{"formula": "amorphous gallium-zinc oxide (1:1 Ga:Zn)", "case": "Zn atom (with a share of the trapped electrons; neighbours O at 2.00, 2.09 and 2.17 Å; nearest metal Ga at 2.44 Å; 5.45 Å from the defect) at an O vacancy holding one H (charge -1; as H on metal; the missing O was bonded to 2 Ga and 1 Zn; nearest metals Zn at 1.7 Å, Ga at 1.9 Å, Zn at 2.5 Å, Zn at 3.0 Å and Ga at 3.1 Å)", "xc": "r²SCAN", "remark": "not checked against measurements; a learned potential made the glass; metals trap two of the electrons; includes a lasting rearrangement of the glass; without the cell's charged background, about 0.2 eV higher per unit of positive charge; with the core hole its sign may differ", "initial-state Zn 1s core-level shift (CLS) from the mean Zn binding energy in the defect-free film [eV]": 0.61, "initial-state chemical shift of the Zn 1s XPS binding energy from the same atom's defect-free value [eV]": 0.36}
{"formula": "amorphous indium-zinc oxide (2:1 In:Zn)", "case": "Zn atom (bonded to 4 O; 2.60 Å from the defect) at two interstitial H from a split H2 (charge 0; as one H on metal and a hydroxyl; the metals nearest to either H are Zn at 1.6 Å, Zn at 1.7 Å, In at 2.6 Å, Zn at 2.6 Å and In at 2.6 Å)", "xc": "r²SCAN", "remark": "not checked against measurements; a learned potential made the glass; with the core hole its sign may differ", "initial-state Zn 1s core-level shift (CLS) from the mean Zn binding energy in the defect-free film [eV]": -0.05, "initial-state chemical shift of the Zn 1s XPS binding energy from the same atom's defect-free value [eV]": -0.08}
{"formula": "amorphous gallium-zinc oxide (1:2 Ga:Zn)", "case": "Zn atom (bonded to 4 O; to 5 O without the defect; 2.26 Å from the defect) at an O vacancy (charge 0; the missing O was bonded to 1 Ga and 3 Zn; nearest metals Ga at 1.4 Å, Zn at 1.6 Å, Zn at 2.2 Å, Zn at 2.3 Å and Zn at 3.2 Å)", "xc": "r²SCAN", "remark": "not checked against measurements; a learned potential made the glass; with the core hole its sign may differ", "initial-state Zn 1s core-level shift (CLS) from the mean Zn binding energy in the defect-free film [eV]": 0.28, "initial-state chemical shift of the Zn 1s XPS binding energy from the same atom's defect-free value [eV]": 0.44}